First-principles data

formula & space group & case & method & remark & result \\
\hline
CoNiSi4 & P4/mmm & m/n superlattice, m = 1, n = 1 & SevenNet-0 (machine-learned potential) & - & mean atomic volume 13.1 Å³ per atom \\
TiSnO4 & Cmmm & m/n superlattice, m = 3, n = 3 & LDA & - & mean atomic volume 10.9 Å³ per atom \\
Zn4TeSSe2 & P3m1 & m/n superlattice, m = 3, n = 3 & r²SCAN+D3(BJ) & doubtful: it includes the strain energy of another functional's geometry & formation energy per atom -0.77 eV/atom \\
molybdenum(IV) selenide & - & two-dimensional (2D) nanosheet & PET-MAD-S 1.6 (machine-learned potential) & doubtful: it includes the strain energy of another functional's geometry & formation energy per atom -0.73 eV/atom \\
Cu3RhN & Pm-3m & - & BLYP & - & magnetic moment 0.07 μB per atom \\
VSSe & - & sheet, two layers, turned 180°, Se over Se & LDA (VWN) & - & mean density of states in a window of roughly ±0.2 eV centred on E_F 0.849 states/eV per atom; max. atomic spin moment m_s 0.000 Bohr magnetons \\
LiBiSn2O6 & R3 & - & GGA-PBEsol & - & mean atomic volume 12.6 Å³ per atom \\
HfTiWMoSi4 & Pm & 2 + 2 superlattice & PET-MAD-S 1.6 (machine-learned potential) & doubtful: it relaxed to a cell whose proportions differ from the given one's by over 8% & mean atomic volume 15.5 Å³ per atom \\